According to r2SCAN+rVV10, triclinic In2SnSe5 (P1) has an elastic constant C24 of -2.6 GPa, an elastic constant C25 of 0.8 GPa, an elastic constant C26 of 1.9 GPa, an elastic constant C34 of -6.6 GPa, an elastic constant C35 of -0.9 GPa and an elastic constant C36 of -1.7 GPa.